LAK on r2SCAN geometries gives a Ga atom (bonded to 5 O at 1.87 to 2.14 Å) in amorphous oxide of Ga and Zn in the atomic ratio 5:1 (melt-quench model no. 7, without defects) (remark: such values missed their lab check; a learned potential made the glass) a ⁷¹Ga quadrupolar coupling constant C_Q of -10.3 MHz.
DFT (r2SCAN) gives an In atom (bonded to 5 O; 3.76 Å from the defect) at an O vacancy (charge 0; the missing O was bonded to 2 In and 1 Ga; nearest metals Ga at 1.6 Å, In at 2.0 Å, In at 2.3 Å, In at 3.6 Å and In at 3.7 Å) in amorphous oxide of In and Ga in the atomic ratio 1:1 (remark: such values missed their lab check, which had only other elements; a learned potential made the glass; the sign means little, as η is near 1) a C_Q(¹¹⁵In) of 147 MHz and an asymmetry parameter η of the electric field gradient tensor of 0.90.
DFT (r2SCAN) predicts that cleavage along a (111) plane doped with Sn at Ir sites in Ir in Fm-3m (3.91 Sn atoms/nm² (1 per 4 primitive surface cells), charge-neutral supercell, cleaved between atomic layers 2.22 Å apart) has a rigid decohesion energy at an opening of 0.25 Å of 0.477 J m-2, a rigid decohesion energy at an opening of 0.45 Å of 1.166 J m-2, a rigid decohesion energy at an opening of 0.65 Å of 1.856 J m-2, a rigid decohesion energy at an opening of 0.9 Å of 2.579 J m-2, a rigid decohesion energy at an opening of 1.4 Å of 3.509 J m-2 and a rigid decohesion energy at an opening of 2.2 Å of 4.104 J m-2.
HSE06 on r2SCAN geometries gives a Ga atom (neighbours O at 1.83, 1.86 and 1.89 Å; H at 1.63 Å; nearest metal Zn at 3.22 Å; 1.63 Å from the defect) at an O vacancy holding one H (charge -1; as H on metal; the missing O was bonded to 1 In, 1 Ga and 1 Zn; nearest metals Zn at 1.9 Å, Ga at 1.9 Å, In at 2.2 Å, Ga at 3.2 Å and In at 3.7 Å) in amorphous In-Ga-Zn oxide (In:Ga:Zn = 3:2:1) (remark: such values missed their lab check; a learned potential made the glass; metals trap two of the electrons, and in HSE06 such forms are almost never as stable as charge +1) a ⁷¹Ga quadrupolar coupling constant C_Q of 20.3 MHz and an asymmetry parameter η of the electric field gradient tensor of 0.61.
DFT (r2SCAN) gives a Zn atom (neighbours O at 1.91, 1.99 and 2.11 Å; H at 1.63 Å; nearest metal Zn at 2.67 Å; 1.63 Å from the defect) at an O vacancy holding one H (charge +1; as H on metal; the missing O was bonded to 1 In and 3 Zn; nearest metals Zn at 1.9 Å, Zn at 1.9 Å, In at 2.4 Å, Zn at 2.8 Å and In at 3.0 Å) in amorphous oxide of In and Zn in the atomic ratio 1:2 (remark: such values missed their lab check; a learned potential made the glass; includes a lasting rearrangement of the glass) a ⁶⁷Zn C_Q of 21.5 MHz and an asymmetry parameter η of the electric field gradient tensor of 0.61.
HSE06 on r2SCAN geometries predicts that interstitial oxygen at the basal 90° Shockley partial with an silicon core in SiC in P63mc (4H polytype, Burgers vector 1/3⟨1-100⟩, line along ⟨11-20⟩, glide plane (0001), core structure: glide set, with the double-period reconstruction, one defect per 12.3 Å of line) (remark: the same calculation in r2SCAN missed its lab check in Si) has a segregation energy to the dislocation with E_F at VBM + 0.6 eV, sign chosen so that positive means attraction of 4.08 eV and a segregation energy to the dislocation with E_F at VBM + 2.91 eV, sign chosen so that positive means attraction of 2.49 eV.
hybrid DFT (HSE06) gives Ni on Si's site in Si2N2O in Cmc21 (charge +1, spin 5/2, about C1 symmetry, nucleus: Si with 1 O at 1.61 Å and 3 N at 1.71 to 1.75 Å, 3.04 Å from the atom with the most spin, mean of 2 alike) (remark: the isotropic part lacks core polarization) an isotropic hyperfine constant a(²⁹Si) of 4.82 MHz and a ²⁹Si anisotropic hyperfine parameter b (with A∥ = a + 2b) of -0.26 MHz.
RPBE on r2SCAN geometries predicts that vacancy-mediated Zn diffusion in IrSi in Pnma (at a Si lattice site with a paired Si vacancy, cell axes ordered b < a < c) (remark: not checked against measurements) has an E_b(solute–vacancy), with E_b > 0 for attraction of 0.24 eV.
harmonic transition-state theory on RPBE//rev-vdW-DF2 predicts that the reaction Ru(cod)(CO)3* + O* → Ru(cyclo[CCH2CH2CHCHCH2CH2CH])(CO)3* + OH* on Ru(0001) precovered with 7.5 O per nm² (1.59 nm² cell, cod: 1,5-cyclooctadiene) (remark: a ligand is bound by another atom than usual; may be too fast, as any rise to the separated fragments isn't counted) has a log10 of the forward rate constant in site⁻¹ s⁻¹ at 200 °C and unit coverages of -7.3, a log10 of the forward rate constant in site⁻¹ s⁻¹ at 300 °C and unit coverages of -3.7 and a log10 of the forward rate constant in site⁻¹ s⁻¹ at 400 °C and unit coverages of -1.2.
DFT-PBEsol gives the band of the symmetric Hf-O stretch of O bonded to C and Hf (mixed with the O-C stretch of CH3 bonded to O; one mode per cell) at the reacting site after the step O-Hf(OMe)3* + H2O → O-Hf(OH)(OMe)2* + MeOH (earlier: Hf(OMe)4 monomer binds at O-H and loses OMe as MeOH) on alpha-cristobalite SiO2 (101) surface carrying 4.9 × 10¹⁴ single silanols/cm² (1.6 nm² per periodic cell) (remark: the product may have lower forms) a mean bond length ⟨r⟩ of the stretching bonds of 1.906 Å.
LC-ωPBE-D3(BJ)/SMD//B3LYP-D4 predicts that the oxidative attack of H2O2 on the Al–As bond of the AlCl2(H2O)–AsH2 cluster model of AlAs in water (stepwise oxidative pathway, 1 M etchant, 3 added explicit waters) (remark: this method missed its lab check; the change with temperature is unreliable; B3LYP-D4 and ωB97M-V disagree, so the saddle may be misplaced; the metal has fewer neighbors than in many solids, so may react far more easily than its film; the metal may hold too few waters; ωB97M-V's barriers on metals are below measured ones) has a log10(k_Eyring/s⁻¹) per bond at 80 °C with 1 mol/L etchant of -3.4.
r2SCAN+rVV10//rev-vdW-DF2 predicts that solid Fe(C20H28) (C20H28 has SMILES CC(C)(C)C([c-]1cccc1)C([c-]1cccc1)C(C)(C)C) (molecular crystal, space group 61 (Pbca), unit cell of 8 formula units) (remark: the same calculation in rev-vdW-DF2 missed its lab check on differences between like compounds) has a sublimation energy excluding zero-point and thermal contributions of 130.0 kJ/mol and a sublimation enthalpy at 298 K, estimated as the static lattice energy magnitude minus 2RT of 125.0 kJ/mol.
r2SCAN ΔSCF on r2SCAN+rVV10 geometries predicts that a surface Zr atom (bonded to 6 O, and to O of the adsorbate; 1.4 Å below the adsorbate-free surface's top heavy atom; one of 3 alike) beside intact adsorbed W(CO)6 on bare monoclinic ZrO2(-111) (coverage 0.75 per nm²) (remark: its lab check passed, but had no case like this; less sure for a transition metal in a compound) has a Zr 3d5/2 core-level shift excluding final-state screening, relative to the same line of the substrate of 0.03 eV.
DFT (r2SCAN) predicts that a F_O center in alpha-quartz GeO2 (overall spin moment 1 μB when the defect charge is 0, 0 μB when it is -1, metastable arrangement when it is 0) (remark: one charge is never the lowest (negative U); it has rearranged away from the named sites; one vibration describes it poorly; such values missed their lab check) has an electron–phonon coupling strength (Huang–Rhys factor) in charge state 0, from the geometry of charge state -1 of 110, an effective phonon energy at charge 0, 0/-1 configuration coordinate of 16 meV, an effective phonon energy at charge -1, 0/-1 configuration coordinate of 25 meV and a full width at half maximum of the emission band at 0 K for hole capture at charge -1 of 0.45 eV.
PBEsol + non-self-consistent spin-orbit coupling on rescaled r2SCAN geometries predicts that a free-standing [001] NW (diameter 0.77 nm) of Pt2Si in I4/mmm (18-atom Pt12Si6 repeat unit) (remark: run without spin, though it may be magnetic) has a density of states at the Fermi level of 0.579 states/(eV atom).
harmonic transition-state theory on RPBE//rev-vdW-DF2 gives the reaction AlH3(N(CH3)3)* → AlH2(N(CH3)3)* + H* on Mo(110) precovered with 3.6 N(CH3)2 per nm² (1.12 nm² cell) (remark: the layer rearranges into a higher form than its reference, and a lower one may exist; may be too fast, as any rise to the separated fragments isn't counted) a log10 of the unblocked reaction probability per gas-surface encounter at 300 °C (no blocking by the layer) of -1.0.
rev-vdW-DF2 predicts that EtCpH adsorbed on Ni/Si-terminated NiSi(111) precovered with 1.9 (EtCp) per nm² (1.54 nm² cell, EtCpH: 1-ethylcyclopentadiene) has a net charge of the adsorbed species by Bader analysis of -1.94 e, a ΔΦ (after minus before adsorption) of -0.05 eV and a highest harmonic wavenumber of the adsorbate of 2991 cm⁻¹.
RPBE gives InAs in F-43m (under [210] uniaxial tensile stress) (remark: not checked against measurements) an engineering tensile strain at peak stress of 27.5 %.
RPBE//rev-vdW-DF2 predicts that the reaction Al(N(CH3)2)(C2H5)* → Al(N(CH3)2)* + C2H5* on Al-terminated D023-ZrAl3(110) (remark: this method puts whole depositions too far uphill) has an energy of reaction with all species adsorbed separately of 0.52 eV.
r2SCAN ΔSCF gives a Hf atom (bonded to 6 O at 1.99 to 2.17 Å; 2.0 Å from the defect's centre; 3.1 Å into the monoclinic HfO2(010) from the electrode's outer plane) at an O vacancy (4.1 Å into the monoclinic HfO2(010) from the electrode's outer plane) in a stack of m-phase HfO2(010) film between TiN(001) contacts with 7.5 added oxygen atoms per square nanometer (remark: atoms' shifts narrowly missed their lab check; one small model of the interface; includes a wider rearrangement of the stack; atoms move off their sites; the defect has rebonded away from its first site; a lower structure may be missing; the oxide's binding energies are probably too high) a Hf 4f binding energy relative to gas-phase HfF4 (solid referenced to the Fermi level, gas to the vacuum level) of -8.60 eV.
DFT (r2SCAN) gives Al on Ga's site next to interstitial Be in wurtzite GaN in P63mc (charge +2, atom: N with 1 Be at 1.67 Å, 1 Al at 1.95 Å and 3 Ga at 2.05 to 2.12 Å, 1.7 Å from the defect) a N Bader charge q (ground state) of -2.01 e and a shift in the QTAIM atomic charge of N from its value in the defect-free crystal of -0.40 e.
DFT (r2SCAN) gives yttrium interstitial in amorphous SiBCN with 8% hydrogen (net charge +3, mean of per-cell minimum-energy sites) (remark: this method missed its lab check; the glass is a bond-switching model; the guest binds to a flaw of the glass in some cells) a first-neighbour distance of the Y atom of 2.27 Å.
ωB97M-V/SMD//B3LYP-D4 predicts that the aqueous wet-etch step in which NH3 breaks the Si-Br bond of Si(SiH3)3-Br (a cluster model for silicon previously etched with a halogen) (3 additional explicit H₂O, etchant at 1 mol L⁻¹, associative reaction path) (remark: this method missed its lab check; no saddle was found, so a constrained structure stands in for it) has an electronic energy of TS2 (Si-Br bond cleavage) relative to the separated reactants of -47.1 kJ/mol.
hybrid DFT (HSE06) predicts that the Si_Al–Cl_O center in α-Al2O3 in R-3c (charge -1, spin 1/2, about C1 symmetry, nucleus: Si with 3 O at 1.84 to 2.03 Å, part of the defect and with the most spin) has a Voronoi spin population of the atom of 0.548 electrons, an atomic s spin population ρ_s (PAW sphere) of 0.091 electrons, a p contribution to the site's PAW-sphere spin magnetisation of 0.221 electrons and a d-projected spin magnetization within the atom's PAW sphere of 0.009 electrons.
DFT (r2SCAN) predicts that an O atom (bonded to 1 Ga and 3 Zn; 2.84 Å from the defect) at an O vacancy (charge 0; the missing O was bonded to 2 Ga and 2 Zn; nearest metals Zn at 1.5 Å, Ga at 1.5 Å, Zn at 2.3 Å, Ga at 2.3 Å and Ga at 3.5 Å) in amorphous InGaZnO_x (In/Ga/Zn molar ratio 1/3/2) (remark: not checked against measurements; a learned potential made the glass; with the core hole its sign may differ) has an initial-state O 1s binding energy relative to the average for oxygen in the defect-free film of -0.39 eV and an initial-state O 1s core-level binding energy shift relative to the same atom in the defect-free structure of 0.05 eV.
a mean-field microkinetic model on rev-vdW-DF2 (worse than guessing on published processes) gives thermal atomic layer deposition of cobalt on Co(0001) from cobalt acetylacetonate (Co(acac)2) and N2O (doses: 10 Pa for 2 s then 100 Pa for 10 s, with 5 s purges, acac: acetylacetonate) (remark: this model missed its lab check; may miss an oxide, with no Hubbard U; the model has no sink for the precursor's carbon, so any that stays limits growth; saturation is unsure, as dense layers rebuild the surface; self-limited growth) a net growth per cycle (GPC) of Co at 300 °C of 2.4 atoms/nm² and a net growth per cycle (GPC) of Co at 400 °C of 2.6 atoms/nm².
hybrid DFT (HSE06) predicts that interstitial H near the interface of pseudomorphic In0.5Ga0.5P on GaAs(001) (4.2 Å into the GaAs from interface 1, bonded to 1 As + 1 Ga at charge +1, bonded to 1 Ga at charge -1, Fermi level at the VBM of GaAs, against H2 molecules) (remark: one site in one model; not checked against measurements) has a ΔH_f (q = +1) of 0.80 eV and a ΔH_f (q = 0) of 2.02 eV.
RPBE//rev-vdW-DF2 gives an adsorbed H atom on the Al-terminated RuAl(100) surface precovered with 22.3 O atoms/nm² (slab cell with a surface area of 1.07 nm²) (remark: the same calculation in rev-vdW-DF2 missed its lab check on clean surfaces; the surface itself rearranges; may include a further rebuilding of the surface) a formation energy referenced to gas-phase H2 of 0.18 eV.
DFT (r2SCAN) predicts that Ir diffusing interstitially in W2C in P-31m has a Bader charge on Ir at the saddle point of -0.74 e, a local magnetic moment on Ir in the transition state of 0 μ_B, a relaxation volume at the saddle point of 16.0 Å3, a closest Ir-C contact in the saddle-point configuration of 2.24 Å and a closest Ir-W contact in the saddle-point configuration of 2.36 Å.
r2SCAN+rVV10 predicts that a shorted thin-film capacitor of wurtzite-structured Zn0.67Mg0.33O(0001) with Ni-terminated NiAl(001) as top and bottom electrodes (8 cation monolayers, ordered supercell with zigzag chains of the less abundant cation, CsCl-type NiAl strained to match the film in-plane, atomically abrupt single-domain model, layers indexed from the P-tail interface) (remark: not checked against measurements) has an avg. cation Bader charge, cation plane no. 1 of 1.40 e, an avg. cation Bader charge, cation plane no. 2 of 1.41 e, an avg. cation Bader charge, cation plane no. 3 of 1.41 e, an avg. cation Bader charge, cation plane no. 4 of 1.41 e, an avg. cation Bader charge, cation plane no. 5 of 1.41 e and an avg. cation Bader charge, cation plane no. 6 of 1.41 e.
DFT (r2SCAN) predicts that a Hf_Al center in wurtzite AlN in P63mc (total magnetic moment 0 μB for q = +1 and 1 μB for q = 0) (remark: such values missed their lab check) has an energy released on relaxing charge state +1 from the equilibrium geometry of charge state 0 to its own of 1.08 eV, an electron–phonon coupling strength (Huang–Rhys factor) in charge state +1, from the geometry of charge state 0 of 24, an effective phonon energy at charge +1, +1/0 configuration coordinate of 40 meV, an energy released on relaxing charge state 0 from the equilibrium geometry of charge state +1 to its own of 0.80 eV, an electron–phonon coupling strength (Huang–Rhys factor) in charge state 0, from the geometry of charge state +1 of 18 and an effective phonon energy at charge 0, +1/0 configuration coordinate of 38 meV.
DD-PBE0 on HSE06 geometries predicts that the Na_Mg–N_O center in periclase (MgO) (charge 0, spin 1, about C2v symmetry, nucleus: O with 6 Mg at 2.09 to 2.11 Å, 3.01 Å from the atom with the most spin, mean of 2 alike) has a ¹⁷O Fermi contact term of 1.32 MHz, an A_dip(¹⁷O) (A∥ = A_iso + 2A_dip) of -0.14 MHz, a C_Q(¹⁷O) of -0.30 MHz and a Voronoi spin population of the atom of -0.003 electrons.